DFT results

MgCuAs in F4̄3m | r2SCAN | modulus of elasticity in shear: 43 GPa | elastic modulus: 112 GPa
Ba₂HfZrO₆ in Fm3̄m | r2SCAN | incompressibility: 167 GPa
In₁₈WN₂₀ in Pmn2₁, (100) surface | r2SCAN | surface energy γ: 1.4 J m-2
Bi₄Cu₄O₄S₅ in P4/mmm, (001) surface | r2SCAN+rVV10 | E_vac − E_F: 6.3 eV